Simulation summary

one Ag adatom at the A step of Os(0001), the step with a square microfacet
functional: transition-state theory on r²SCAN+rVV10
remark: this method missed its lab check on barriers
rate per path of hopping on the terrace (25 °C): 2.4e+10 s⁻¹
rate per path of hopping on the terrace (100 °C): 5.3e+10 s⁻¹

O$_{2}$* on Al/Cu-terminated η2-CuAl(001), Miller indices in the b < c < a setting
functional: rev-vdW-DF2
remark: some starts fell apart, so it may be short-lived
zero-point energy change on adsorption: 0.04 eV
net Bader charge on the adsorbate: -1.62 e
work function change on adsorption (one adsorbate per 1.23 nm²): 0.64 eV
highest harmonic wavenumber of the adsorbate: 804 cm-1

a-GaZnO (Ga:Zn = 1:1), Ga atom (bonded to 4 O; 2.95 Å from the defect) at interstitial H (charge -1; as a hydroxyl; nearest metals Zn at 2.5 Å, Ga at 2.5 Å, Zn at 2.5 Å, Ga at 2.6 Å and Ga at 3.0 Å)
functional: LAK on r²SCAN geometries
remark: such values missed their lab check; a learned potential made the glass; metals trap two of the electrons; includes a lasting rearrangement of the glass
quadrupole coupling C_Q of ⁷¹Ga: -16.7 MHz

wurtzite GaN [P63mc], In on Ga's site next to Li on Ga's site, charge 0, spin 1, about C1 symmetry, nucleus: Ga with 4 N at 1.91 to 1.96 Å, 1.96 Å from the atom with the most spin
functional: DD-PBE0 on HSE06 geometries
remark: the isotropic part lacks core polarization
isotropic ⁶⁹Ga hyperfine coupling a: -45.8 MHz
axial ⁶⁹Ga hyperfine coupling b (A∥ = a + 2b): 1.16 MHz

C diffusion along the coincidence interface of Ru(0001) with Si-terminated 3C-SiC(111), domain-matched at 4:3 surface unit cells, 30° twist, SiC carrying strains of 1.4% and 1.4%
functional: PBEsol
remark: the same calculation in r2SCAN missed its lab check; an idealized interface
migration barrier of the interstitial C (along [2-1-10]): 1.46 eV
migration barrier of the interstitial C (along [01-10]): 1.46 eV

anatase TiO2 [I41/amd], N on O's site next to N on O's site, charge +2, Ci but nearly C2h symmetry, local vibrational mode: the only one, mainly a stretch of N-N
functional: HSE06 at r²SCAN's lattice
remark: its lab check passed, but had no case like this
harmonic wavenumber: 1636 cm-1

Si-Si bond oxidation by H$_{2}$SO$_{5}$ in water (silicon cluster model SiH$_{2}$(OH)-SiH$_{3}$), +3 explicit H2O, [preassociated etchant] = 1 M, stepwise oxidation
functional: r²SCAN-D4/SMD//B3LYP-D4
remark: this method missed its lab check
Gibbs energy barrier at 25 °C (largest rise from the reactants or any minimum reached first): 53.4 kJ/mol
log10 of the Eyring rate per bond in s⁻¹ (25 °C, 1 mol/L of preassociated etchant): 3.4

bare AlN(10-10), surface Al atom (bonded to 3 N, and to O of the adsorbate; level with the adsorbate-free surface's top heavy atom; Al-N 1.83 to 1.94 Å, Al-adsorbate O 1.90 Å) beside intact adsorbed CoCp(CO)2, coverage 1.08 per nm²
functional: r²SCAN ΔSCF on r²SCAN+rVV10 geometries
remark: its lab check passed, but had no case like this
core-level Al 2p3/2 binding-energy shift (relative to the substrate's own line): 1.35 eV
initial-state part of the Al 2p3/2 shift (relative to the substrate's own line): 1.24 eV
final-state (screening) part of the Al 2p3/2 shift (relative to the substrate's own line): 0.11 eV

boron nitride [F-43m], N-site C, spin state with total moment 1 μB for defect charge 0 and 0 μB for defect charge -1
functional: r2SCAN
remark: such values missed their lab check
effective phonon energy (charge 0, along the 0/-1 configuration coordinate): 95 meV
relaxation energy (charge -1, from the geometry of charge 0): 0.65 eV
Huang Rhys factor (charge -1, from the geometry of charge 0): 4.6
effective phonon energy (charge -1, along the 0/-1 configuration coordinate): 138 meV
emission width at 0 K (electron capture at charge 0): 0.77 eV

silicon(IV) oxide [P4$_{1}$2$_{1}$2], tetragonal α-cristobalite, [110] tension, other five stress components relaxed
functional: RPBE
remark: past the first instability in r2SCAN
true tensile stress (at 7.5% tensile strain): 4.97 GPa
true tensile stress (at 10% tensile strain): 6.90 GPa
true tensile stress (at 11.2% tensile strain): 7.78 GPa
true tensile stress (at 12.5% tensile strain): 9.06 GPa
true tensile stress (at 13.8% tensile strain): 10.3 GPa
true tensile stress (at 15% tensile strain): 11.9 GPa

bare cubic TaN(100), distorted, surface Ta atom (bonded to 5 N, and to O of the adsorbate; 0.6 Å below the adsorbate-free surface's top heavy atom; one of 4 alike) beside intact adsorbed dicobalt hexacarbonyl tert-butylacetylene, coverage 0.65 per nm²
functional: PBEsol ΔSCF on r²SCAN+rVV10 geometries
remark: its lab check passed, but had no case like this; the thin slab distorts; the surface is metastable, as it has a lower form; a lower magnetic state wasn't used; partly dissociated, with a bond stretched by over 18%; the slab is probably too thin, so it may be 0.4 eV off
core-level Ta 4f7/2 binding-energy shift (relative to the substrate's own line): -0.01 eV

cubic rocksalt (B1) ZnO with 16.7% manganese substitution on the cation sublattice, zero external stress, random alloy modelled by one Zn$_{40}$Mn$_{8}$O$_{48}$ SQS
functional: HSE06 on r²SCAN+rVV10 geometries
remark: the same calculation in r2SCAN+rVV10 missed its lab check; a structure has almost no gap, so the k-mesh may be too coarse
energy relative to the wurtzite phase: 222.3 meV per formula unit

the reaction N2H4* + Cl* → NH2NH* + HCl* on Mo(321) precovered with 7.2 Cl per nm², 1.11 nm² cell
functional: r²SCAN+rVV10//rev-vdW-DF2
remark: not checked against measurements
reaction energy (each species adsorbed separately): 1.66 eV

protonolysis reaction SiBr$_{2}$I$_{2}$(g) + HI(g) → SiBrI$_{3}$(g) + HBr(g)
functional: ωB97X-D3(BJ)
Si-Br distance (reacting bond in the first reactant): 2.19 Å
Si-Br Mayer bond order (reacting bond in the first reactant): 1.24
Hirshfeld charge on the Si in the first reactant: 0.20 e
H-I distance (reacting bond in the second reactant): 1.61 Å
H-I Mayer bond order (reacting bond in the second reactant): 0.99

isolated In adatom at a close-packed step edge of Al(100)
functional: PBEsol
energy at the step's foot relative to the terrace: -0.232 eV

reactant-side complex (gas-phase protolysis, BCl$_{2}$OH + H$_{2}$O → BCl(OH)$_{2}$ + HCl), in the singlet electronic state
functional: PW6B95-D3(BJ)//ωB97X-D3(BJ)
remark: not checked against measurements
enthalpy at 298 K relative to the separated reactants: -29.7 kJ/mol

the intermediate in the aqueous cleavage of the Y-O bond of Y(OH)2(H2O)-OSi(OH)3 (a cluster model of a silicate of Y) by F⁻, 3 further explicit waters, etchant at 1 mol/L, a path on which the metal first binds the new group; at this point: with the bond whole and a new group other than water on the metal
functional: ωB97M-V/SMD//B3LYP-D4
Y-O Wiberg bond order (bond to the leaving group): 0.41
intrinsic atomic orbital charge on the central Y: 1.41 e
intrinsic atomic orbital charge on the leaving O: -1.04 e
Y-F Wiberg bond order (new bond): 0.59

a shorted capacitor of wurtzite Al0.67Sc0.33N (0001) between W(110) electrodes, 8 cation planes thick, ordered alloy with zigzag chains of the rarer cation, bcc W strained to fit the film, abrupt single-domain model, with 1 N added for each outermost cation at its top interface
functional: TASK on r²SCAN+rVV10 geometries
remark: not checked against measurements; an electrode reconstructed; such voltages were far off in lab checks, mostly with the wrong sign
built-in voltage (top electron barrier minus bottom, at zero displacement field): 1.14 V

amorphous In-Ga oxide (In:Ga = 3:1), O atom (bonded to 3 In and 1 Ga at 1.90 to 2.26 Å), defect-free, quenched sample 8
functional: r²SCAN with semicore states
remark: such values missed their lab check; a learned potential made the glass
quadrupole coupling C_Q of ¹⁷O: 2.93 MHz

gallium monoarsenide, N interstitial, net charge -1 e
functional: HSE06 (partly with r²SCAN force constants) + T-matrix
remark: not checked against measurements; the defect's scattering is probably a little low; a charged defect's resonance can depend on the cell's size; from a small supercell, whose images affect the defect strongly; rough, as an atom is too loosely held to be harmonic
lowest resonant phonon-scattering frequency (sharp or broad, from the scattering phase shifts): 1.5 THz

Ga_As point defect near the interface of a coherent In$_{0.5}$Ga$_{0.5}$As epilayer on InP(001), depth in In$_{0.5}$Ga$_{0.5}$As = 3.8 Å relative to interface 1, first-shell neighbours 2×Ga, 2×In
functional: TASK
remark: one site in one model; the same calculation in HSE06 missed its lab check
effective correlation energy U (charge +1): 0.25 eV
effective correlation energy U (charge 0): 0.51 eV
effective correlation energy U (charge -1): 0.40 eV

*CH$_{3}$OH → *CH$_{3}$O + *H on PF$_{3}$*-precovered Ir(111), 2.9 PF$_{3}$* nm⁻², supercell area of 1.03 nm²
functional: optB88-vdW//rev-vdW-DF2
remark: the same calculation in rev-vdW-DF2 missed its lab check on clean surfaces' barriers; any barrier to entering the layer is left out
energy of the transition state relative to the gas-phase reactant: 0.02 eV

bare Cu(110), ordered monolayer of the phosphonic acid C10H6F17O3P (R-PO(OH)2 → RPO3H* + ½ H2, R = 1H,1H,2H,2H-perfluorodecyl), 2.79 molecules per nm², 1 per cell
functional: BEEF-vdW on rev-vdW-DF2 geometries
remark: this kind of calculation missed its lab check; such changes were mostly too negative; a thicker slab binds a little more weakly
change in work function on coating: 0.26 eV

4H-carborundum [P6$_{3}$mc], complex of Si-site Ga and Si-site vanadium, 4H polytype, charge -1, spin 1/2, on the hexagonal site of Si and the quasi-cubic site of Si, about Cs symmetry, nucleus: Si with 4 C at 1.84 to 1.90 Å, 3.12 Å from the atom with the most spin, mean of 2 alike
functional: DD-PBE0 on HSE06 geometries
net spin on the atom (in its Voronoi cell): 0.007 electrons